Simulation summary

r2SCAN+U predicts that the (101) surface of Sr2CoGe2O7 [P-421m] (remark: with the H2O split) has an adsorption energy of H2O on a metal or metalloid ion of -1.24 eV and an adsorption energy of H2O on a metal or metalloid ion less that of NH3 of 0.09 eV.
r2SCAN+U gives an orthorhombic perovskite ScVO3(121) slab (remark: with the H2O split) an adsorption energy of H2O on a metal or metalloid ion of -1.58 eV and an adsorption energy of H2O on a metal or metalloid ion less that of NH3 of -0.23 eV.
r2SCAN+U gives a double perovskite Ca2CrTaO6(001) slab (remark: with the H2O split) an adsorption energy of H2O on a metal or metalloid ion of -1.73 eV and an adsorption energy of CO on a metal or metalloid ion less that of H2O of 1.01 eV.
r²SCAN predicts that a monoclinic ZnTeO4(010) slab [P2/c] has an adsorption energy of H2O on a metal or metalloid ion of -0.97 eV, an adsorption energy of CO on a metal or metalloid ion of -0.41 eV and an adsorption energy of CO on a metal or metalloid ion less that of H2O of 0.56 eV.
r2SCAN+U with 4 eV on Mn gives a murdochite-type Ni6MnO8(100) slab (on: cation, u: Mn 4) (remark: with the H2O split) an adsorption energy of H2O on a metal or metalloid ion of -0.76 eV and an adsorption energy of H2O on a metal or metalloid ion less that of NH3 of 0.20 eV.
r²SCAN gives an orthorhombic SrNd2BeO5(210) slab [Pna21] (remark: with the H2O split) an adsorption energy of H2O on a metal or metalloid ion of -2.68 eV.
r2SCAN+U predicts that a SmMn2O5 mullite(100) slab has an adsorption energy of H2O on a metal or metalloid ion of -1.24 eV, an adsorption energy of CO on a metal or metalloid ion of -0.44 eV and an adsorption energy of CO on a metal or metalloid ion less that of H2O of 0.80 eV.
r2SCAN+U gives the (120) surface of orthorhombic CaVO3 [Pnma] an adsorption energy of H2O on a metal or metalloid ion of -1.07 eV, an adsorption energy of CO on a metal or metalloid ion of -0.36 eV and an adsorption energy of CO on a metal or metalloid ion less that of H2O of 0.72 eV.